Computed values

| formula | symmetry | method | result |
|---|---|---|---|
| Cs2ReClF6 | C2/m | r2SCAN | V/N 22 A^3/atom |
| HfTi5N4 | C2/m | r2SCAN | computed SOC-corrected band gap 0.00 eV |
| Na₂Cu₂PuS₄ | #12 | r2SCAN | computed band-gap energy 0.4 eV |
| CdI2-type palladium ditelluride | - | r²SCAN+rVV10 | R at λ = 450 nm 74 %; R at λ = 550 nm 79 %; R at λ = 633 nm 78 %; R at λ = 650 nm 78 % |
| Cs₅AgI₄ | #139 | r²SCAN+rVV10 | computed direct gap E_g^dir 1.88 eV; computed SOC-corrected band gap 1.88 eV |
| EuZnSb₂ | #129 | r²SCAN+rVV10 | magnitude of the spin contribution to the europium magnetic moment in the presence of SOC 6.80 μB |
| Y2Co2Ga | C2/c | r2SCAN | V/N 18 A^3/atom |
| YRhCu | #187 | r2SCAN | mean imaginary part of the interband dielectric function from 800 to 2500 nm 28 |